Formula & Space group & System & Theory & Strain-induced change in total energy [meV/atom] & ⟨σ_∥⟩ (tension positive) [GPa] \\
\hline
ordered Ga0.75Al0.25N & P-43m & -1% (001) biaxial strain & GGA-PBEsol & 1.920 & -2.720 \\